Simulation summary

We ran ωB97M-V/SMD//B3LYP-D4 on the reaction of H3O⁺(aq) with the Ta2O5 model cluster TaO(OH)2-OTaO(OH)2 that hydrolyzes the Ta–O bond (6 more waters included explicitly, 1 mol dm⁻³ etchant, proceeds by hydrolysis) (remark: this method missed its lab check; the metal has fewer neighbors than in many solids, so may react far more easily than its film; the metal may hold too few waters; ωB97M-V's barriers on metals are below measured ones; forms with a further bridge, which can be much lower, were left out) and found that its Gibbs free energy barrier at 25 °C (largest rise from the reactants or any preceding minimum) is 66.2 kJ/mol and its per-bond log10 TST rate (rate in s⁻¹) for 1 M etchant at T = 25 °C is 1.2.